A two-dimensional crystal of tetragonal AgI (3 layers thick) was studied in r²SCAN+rVV10, where its electron affinity equals 3.90 eV.

Within PBE+D3(BJ), Sb incorporated on the S sublattice (next to 2 Nb and 1 W) in monoclinic WNbS2Se2 [Cm] (on 1 of 12 sublattice sites) is found to have a lattice constant a of 12.38 angstrom, a unit-cell edge length b of 3.286 angstrom, a lattice parameter c of 5.707 angstrom, a ⟨d_NN⟩ (dopant site, 3-fold coordination) of 2.838 angstrom and a per-atom volume change ΔV/V_0 of 1.010 %.

Within DFT-PBEsol, hexagonal ordered Hf0.5Zr0.5(11-20) surface [P-6m2] (6.3 Å thick) is found to have a surface formation energy of 1.94 J m-2.

Within PBE0@PBE, a sheet of BiInI2Br4 [P1] (3 layers) is found to have an electron affinity of 4.07 eV.

Within DFT (r2SCAN), chalcopyrite MgSiAs2(1 1 0) surface (4.2 Å thick) is found to have a VBM depth below vacuum of 5.64 eV.

The (11-20) face of trigonal NbWMo intermetallic [P3m1] (11.2 Å thick) was studied in DFT-PBEsol, where its computed band-gap energy equals 0.00 eV.

hexagonal SiO2 [P6322] was studied in DFT-PBE, where its lattice constant a equals 5.101 angstrom and its lattice parameter c equals 8.629 angstrom. Experimentally, it has a = 5.01 Å (β-tridymite (intermediate)).

Sn3CGe2 [P3m1] was studied in PET-MAD-S 1.6 (machine-learned potential), where its mean atomic volume equals 24.3 Å3/atom.